First-principles data

compound  space group  theory  result
Bi2 Br1 Cl1 S2  Pmm2  r2SCAN+rVV10  main component Vzz of the EFG tensor at Br -20.5 ×10²¹ V/m²; EFG asymmetry (Br) 0.14; Br NQCC (absolute value) 153 MHz; highest Br NQR frequency 76.9 MHz; main component Vzz of the EFG tensor at Cl -8.61 ×10²¹ V/m²; EFG asymmetry (Cl) 0.23
Ti2Mo4Sn3C3  C2/c  r2SCAN meta-GGA  main component Vzz of the EFG tensor at Ti -0.75 ×10²¹ V/m²; EFG asymmetry (Ti) 0.94; Ti NQCC (absolute value) 4.45 MHz; highest Ti NQR frequency 0.862 MHz
Ge3 Li1 Sr2  Pnnm  r2SCAN meta-GGA  main component Vzz of the EFG tensor at Li -0.03 ×10²¹ V/m²
Cs1 I6 Na1 Sn2  R3  r2SCAN+rVV10  main component Vzz of the EFG tensor at Cs 4.11 ×10²¹ V/m²; EFG asymmetry (Cs) 0.00; Cs NQCC (absolute value) 0.341 MHz; highest Cs NQR frequency 0.073 MHz; main component Vzz of the EFG tensor at Na 0.087 ×10²¹ V/m²; EFG asymmetry (Na) 0.00
La2Ru2Si2B  C2/m  r2SCAN meta-GGA  main component Vzz of the EFG tensor at La -3.25 ×10²¹ V/m²; EFG asymmetry (La) 0.39; La NQCC (absolute value) 16.2 MHz; highest La NQR frequency 3.41 MHz; main component Vzz of the EFG tensor at Ru 2.22 ×10²¹ V/m²; EFG asymmetry (Ru) 0.75
Ga4 Ni2 Rh1 Y1  R-3m  r2SCAN meta-GGA  main component Vzz of the EFG tensor at Rh -1.05 ×10²¹ V/m²; EFG asymmetry (Rh) 0.00
Cr1 O7 Sb1 Sr3  I4mm  r2SCAN+U  main component Vzz of the EFG tensor at Cr 5.15 ×10²¹ V/m²; EFG asymmetry (Cr) 0.00; Cr NQCC (absolute value) 18.7 MHz; highest Cr NQR frequency 9.35 MHz; main component Vzz of the EFG tensor at Sb -17.9 ×10²¹ V/m²; EFG asymmetry (Sb) 0.00
Y3CBi  Cmcm  r2SCAN meta-GGA  main component Vzz of the EFG tensor at C -0.51 ×10²¹ V/m²; EFG asymmetry (C) 0.27; main component Vzz of the EFG tensor at Bi -8.16 ×10²¹ V/m²; EFG asymmetry (Bi) 1; Bi NQCC (absolute value) 83.3 MHz; highest Bi NQR frequency 12.7 MHz